DFT results

- monoclinic intermetallic CrAu₈Al₂ (C2/m): r2SCAN meta-GGA states at the Fermi level 0.29 per eV per atom
- tetragonal La₂Ni₄InGe₃ (lanthanum nickel indium germanide) (P4̄m2): r2SCAN meta-GGA states at the Fermi level 0.68 per eV per atom
- CuAg12Au3 (P4/mmm): r2SCAN meta-GGA states at the Fermi level 0.26 per eV per atom
- monoclinic Sr₂RhAs₂ (strontium rhodium arsenide) (C2/m): r²SCAN+rVV10 states at the Fermi level 0.53 per eV per atom
- tetragonal HfNi₇As₂ (hafnium nickel arsenide) (I4/mmm): r2SCAN meta-GGA states at the Fermi level 0.38 per eV per atom
- monoclinic Sc₂Nb₂C₃ (scandium niobium carbide) (C2/m): r2SCAN meta-GGA states at the Fermi level 0.46 per eV per atom
- monoclinic intermetallic Sc₄Ni₂Zn₅ (P2/m): r2SCAN meta-GGA states at the Fermi level 0.57 per eV per atom
- tetragonal intermetallic La₂Pt₃Ga₄Sn (P4̄m2): r2SCAN meta-GGA states at the Fermi level 0.50 per eV per atom
- tetragonal intermetallic VNi₁₂In₃ (P4/mmm): r2SCAN meta-GGA states at the Fermi level 0.59 per eV per atom
- monoclinic intermetallic MoRhPd₄ (P2/m): r2SCAN meta-GGA states at the Fermi level 0.89 per eV per atom
- rhombohedral intermetallic Sc₃Ag₂Al₇ (R3̄m): r2SCAN meta-GGA states at the Fermi level 0.39 per eV per atom
- orthorhombic CaAlAs (calcium aluminum arsenide) (Pnma): r2SCAN meta-GGA states at the Fermi level 0.079 per eV per atom